Simulation summary

the conversion of Rh(acac)(CO) to Rh(SiH2Cl)(acac)Cl(CO) by vapor-phase oxidative addition of SiH2Cl2 (acac: acetylacetonate) was studied in ωB97X-D3(BJ), where its Hirshfeld charge on the Rh in the first reactant equals 0.26 e, its Si-Cl distance (reacting bond in the second reactant) equals 2.04 Å, its Si-Cl Mayer bond order (reacting bond in the second reactant) equals 1.18 and its Hirshfeld charge on the Si in the second reactant equals 0.35 e. Within ωB97X-D3(BJ), the gas-phase oxidative addition Rh(MeCp) + H2 → RhH2(MeCp) is found to have a Hirshfeld charge on the Rh in the first reactant of 0.23 e, a H-H distance (reacting bond in the second reactant) of 0.76 Å and a H-H Mayer bond order (reacting bond in the second reactant) of 1.00. Within ωB97X-D3(BJ), the gas-phase oxidative addition Rh(Me-amd)(CO) + Si2H6 → Rh(Me-amd)(SiH3)2(CO) (Me-amd: N,N'-dimethylacetamidinate) is found to have a Hirshfeld charge on the Rh in the first reactant of 0.21 e, a Si-Si distance (reacting bond in the second reactant) of 2.33 Å, a Si-Si Mayer bond order (reacting bond in the second reactant) of 0.95 and a Hirshfeld charge on the Si at the reaction site in the second reactant of 0.2 e. Within ωB97X-D3(BJ), the vapor-phase oxidative addition (OA) step RhCl(PF3) + HI → RhHClI(PF3) is found to have a Hirshfeld charge on the Rh in the first reactant of 0.35 e, a I-H distance (reacting bond in the second reactant) of 1.61 Å, a I-H Mayer bond order (reacting bond in the second reactant) of 0.99 and a Hirshfeld charge on the I in the second reactant of -0.06 e. the vapor-phase oxidative addition (OA) step Rh(CH2CHCH2)(CO) + HI → RhH(CH2CHCH2)I(CO) was studied in ωB97X-D3(BJ), where its Hirshfeld charge on the Rh in the first reactant equals 0.19 e, its I-H distance (reacting bond in the second reactant) equals 1.61 Å, its I-H Mayer bond order (reacting bond in the second reactant) equals 0.99 and its Hirshfeld charge on the I in the second reactant equals -0.06 e. Within ωB97X-D3(BJ), the gas-phase oxidative addition RhCl(PF3) + NH3 → RhH(NH2)Cl(PF3) is found to have a Hirshfeld charge on the Rh in the first reactant of 0.35 e, a N-H distance (reacting bond in the second reactant) of 1.01 Å, a N-H Mayer bond order (reacting bond in the second reactant) of 1.00 and a Hirshfeld charge on the N in the second reactant of -0.33 e. Within ωB97X-D3(BJ), the vapor-phase oxidative addition (OA) step RhCl(CO) + CH3CH2I → Rh(C2H5)ClI(CO) is found to have a Hirshfeld charge on the Rh in the first reactant of 0.40 e, a C-I distance (reacting bond in the second reactant) of 2.13 Å, a C-I Mayer bond order (reacting bond in the second reactant) of 1.03 and a Hirshfeld charge on the C at the reaction site in the second reactant of -0.08 e. Within ωB97X-D3(BJ), the gas-phase oxidative addition RhCl(PF3)2 + CH3OH → RhH(CH3O)Cl(PF3)2 is found to have a Hirshfeld charge on the Rh in the first reactant of 0.13 e, a O-H distance (reacting bond in the second reactant) of 0.96 Å, a O-H Mayer bond order (reacting bond in the second reactant) of 0.98 and a Hirshfeld charge on the O in the second reactant of -0.26 e. the gas-phase oxidative addition Rh(EtCp) + SiH2Cl2 → Rh(SiH2Cl)(EtCp)Cl was studied in ωB97X-D3(BJ), where its Hirshfeld charge on the Rh in the first reactant equals 0.23 e, its Si-Cl distance (reacting bond in the second reactant) equals 2.04 Å, its Si-Cl Mayer bond order (reacting bond in the second reactant) equals 1.18 and its Hirshfeld charge on the Si in the second reactant equals 0.35 e. the gas-phase oxidative addition Rh(MeCp) + H2O → RhH(MeCp)(OH) was studied in ωB97X-D3(BJ), where its Hirshfeld charge on the Rh in the first reactant equals 0.23 e, its O-H distance (reacting bond in the second reactant) equals 0.96 Å, its O-H Mayer bond order (reacting bond in the second reactant) equals 1.00 and its Hirshfeld charge on the O in the second reactant equals -0.33 e. the gas-phase oxidative addition Rh(MeCp) + SiH2Cl2 → Rh(SiH2Cl)(MeCp)Cl was studied in ωB97X-D3(BJ), where its Hirshfeld charge on the Rh in the first reactant equals 0.23 e, its Si-Cl distance (reacting bond in the second reactant) equals 2.04 Å, its Si-Cl Mayer bond order (reacting bond in the second reactant) equals 1.18 and its Hirshfeld charge on the Si in the second reactant equals 0.35 e. the vapor-phase oxidative addition (OA) step RhCl(CO)2 + CH4 → RhH(CH3)Cl(CO)2 was studied in ωB97X-D3(BJ), where its Hirshfeld charge on the Rh in the first reactant equals 0.27 e, its C-H distance (reacting bond in the second reactant) equals 1.10 Å, its C-H Mayer bond order (reacting bond in the second reactant) equals 1.00 and its Hirshfeld charge on the C in the second reactant equals -0.17 e. Within ωB97X-D3(BJ), the vapor-phase oxidative addition (OA) step RhH(CO)3 + HCl → RhH2Cl(CO)3 is found to have a Hirshfeld charge on the Rh in the first reactant of 0.07 e, a Cl-H distance (reacting bond in the second reactant) of 1.28 Å, a Cl-H Mayer bond order (reacting bond in the second reactant) of 0.99 and a Hirshfeld charge on the Cl in the second reactant of -0.13 e. the gas-phase oxidative addition Rh(EtCp) + SiH4 → RhH(EtCp)(SiH3) was studied in ωB97X-D3(BJ), where its Hirshfeld charge on the Rh in the first reactant equals 0.23 e, its Si-H distance (reacting bond in the second reactant) equals 1.48 Å, its Si-H Mayer bond order (reacting bond in the second reactant) equals 0.96 and its Hirshfeld charge on the Si in the second reactant equals 0.29 e. the gas-phase oxidative addition Rh(acac) + N2H4 → Rh(acac)(NH2)2 (acac: acetylacetonate) was studied in ωB97X-D3(BJ) (remark: a ground state's spin is unsure), where its Hirshfeld charge on the Rh in the first reactant equals 0.36 e. the gas-phase oxidative addition RhCp + Si2H6 → Rh(SiH3)2Cp was studied in ωB97X-D3(BJ), where its Hirshfeld charge on the Rh in the first reactant equals 0.23 e, its Si-Si distance (reacting bond in the second reactant) equals 2.33 Å, its Si-Si Mayer bond order (reacting bond in the second reactant) equals 0.95 and its Hirshfeld charge on the Si at the reaction site in the second reactant equals 0.2 e.